SnRu3CaGe (P-6m2); PBEsol; theoretical density 8.162 g/cm3; mean NN distance 2.657 Å; lattice constant a 5.617 Å; cell length c 3.980 Å; mean bond length between the Ru site and its 8 nearest neighbours 2.688 Å